Simulation summary

With VASP (PBE), we obtain for tin in silicon (001) under fluorine at Δμ = −0.1 eV a clearing chemical potential of -0.626 eV, an averaged surface stress of 0.238 N/m, a distance to the nearest boundary in the phase diagram of 0.020 eV and a segregation energy (E_segr) of -0.0948 eV.